Calculated properties

elementary step *RuCl4 + *AlH2 → *AlH2Cl + *RuCl3 on the Ru(0001) surface | harmonic transition-state theory on rev-vdW-DF2 (remark: this method missed its lab check on barriers; further bonds break past the saddle) | log10 of the forward rate constant in s⁻¹ at 200 °C, per site at unit coverages: 9.0 | log10 of the forward rate constant in s⁻¹ at 300 °C, per site at unit coverages: 9.7 | log10 of the forward rate constant in s⁻¹ at 400 °C, per site at unit coverages: 10.2 | log10 of the reverse rate constant in s⁻¹ at 300 °C, per site at unit coverages: 5.1
the reaction CH2CHC(O)CHCCHC* → CH2CHCO* + CHCCHC* on Rh(111) | harmonic transition-state theory on optB88-vdW//rev-vdW-DF2 (remark: the same calculation in rev-vdW-DF2 missed its lab check on barriers) | log10 of the forward rate coefficient in s⁻¹ at 200 °C: 2.4 | log10 of the forward rate coefficient in s⁻¹ at 300 °C: 4.3 | log10 of the forward rate coefficient in s⁻¹ at 400 °C: 5.7 | log10 of the reverse rate constant in s⁻¹ at 300 °C, per site at unit coverages: 5.4
surface reaction CHCCHCHCO_ads → CCHCHCO_ads + CH_ads over Mo(110) | harmonic transition-state theory on r2SCAN+rVV10//rev-vdW-DF2 (remark: the same calculation in rev-vdW-DF2 missed its lab check on barriers) | log10 of the forward rate coefficient in s⁻¹ at 200 °C: 5.3 | log10 of the forward rate coefficient in s⁻¹ at 300 °C: 6.7 | log10 of the forward rate coefficient in s⁻¹ at 400 °C: 7.7 | log10 of the reverse rate constant in s⁻¹ at 300 °C, per site at unit coverages: 3.6
the reaction CH3CHCH2* → CH3CHCH* + H* on Ir(111) | harmonic transition-state theory on RPBE//rev-vdW-DF2 | log10 of the forward rate coefficient in s⁻¹ at 200 °C: 10.0 | log10 of the forward rate coefficient in s⁻¹ at 300 °C: 10.5 | log10 of the forward rate coefficient in s⁻¹ at 400 °C: 10.8 | log10 of the reverse rate constant in s⁻¹ at 300 °C, per site at unit coverages: 8.4 | common logarithm of the reaction probability per molecule striking the surface from the gas at 300 °C: -4.4